With PBE, we obtain for AlGaAs2 (space group P-4m2, #115) (+0.8% biaxial strain in the (001) plane) a volume of 24.0 Å³/atom.

Calculations on Rh3Cu3In2 (space group R-3m) with SevenNet-l3i5 (machine-learned potential) yield a volume of 15.3 Å³/atom.

With PBEsol, we obtain for Pb2GeSe3 (space group P-3m1, #164) (+1% biaxial strain in the (10-10) plane) a volume of 26.2 Å³/atom.

Calculations on NaBiTe2 (space group P4/mmm) with LDA yield a volume of 30.4 Å³/atom.